Pb6IrO (P-31m, No. 162); DFT-HSE06; formation energy 0.0 eV per atom
SnGe2O6 (P-31m, No. 162); MACE-MPA-0 (machine-learned potential); lowest optical phonon at the zone centre (negative if imaginary) 158.6 cm⁻¹
Au2Cu7Sn3 (P3m1, No. 156); DFT (LDA) (remark: doubtful: it includes the strain energy of another functional's geometry); formation energy 0.1 eV per atom
MnPd11 (Immm, No. 71), (001)-plane biaxial strain: +1.6%, cell clamped out of plane; DFT-PBEsol (remark: not the ground state); net magnetic moment 0.4 μB per atom
InScGe2O7 (C2/m, No. 12), C2 chemical order, 67% hetero-pairs; DFT-r2SCAN; mean electron effective mass 0.37 electron masses
AgCuIn (P-6m2); DFT-PBEsol; volume 17 Å³ per atom
La3Rh2NiSn3 (P-62m, No. 189); LDA (VWN); theoretical band gap 0.0 eV
Y2As (P4/nmm, No. 129); DFT-PBEsol; bulk modulus 74 GPa
TaWCo4 (P-3m1, No. 164); EAM (force field); volume 13 Å³ per atom
Ta4IrCu3 (Pmmm, No. 47), +1.5% axial strain in the [010] direction; SevenNet-0 (machine-learned potential); energy relative to the unstrained cell 0.629 meV/atom; uniaxial stress, positive in tension 0.908 GPa
krypton (Fm-3m, No. 225), external pressure of 8 GPa; r2SCAN+D3(BJ); volume 29 Å³ per atom
LaCe2In2 (Imm2, No. 44), +1.6% uniaxial deformation along [100], cell otherwise fixed; DFT-PBEsol; mean distance to the nearest neighbour 2.956 Å; shortest distance from La to its first shell of neighbours 3.200 Å; longest distance from La to its first shell of neighbours 3.890 Å